Simulation summary

Within r2SCAN, the (10-11) surface plane of Ti₂Zr (space group P6/mmm, No. 191) is found to have a surface energy γ of 1.84 J/m².
Within OFR2, Co₄Fe₃Ge (space group P4/mmm, No. 123) is found to have a density ρ of 8.76 g/cm³ and a DOS at the Fermi level of 0.55 per eV per atom.
Hf₂NZn (space group Cmcm, No. 63) was studied in the Boltzmann equation for a metal (r2SCAN, scaled by Ziman's formula, with PBEsol's spin-orbit correction), where its electrical resistivity due to phonon scattering at 77 K in the Ziman approximation, using r2SCAN with any correction for spin-orbit interaction equals 11.30 uOhm cm.
Within r2SCAN+rVV10, NaS₂Sn (space group R-3m, No. 166) is found to have a density ρ of 3.95 g/cm³, a decomposition energy (negative if stable) of 88 meV per atom, a cohesive energy Ec of 3.52 eV atom⁻¹ and a DOS at the Fermi level of 0.55 per eV per atom.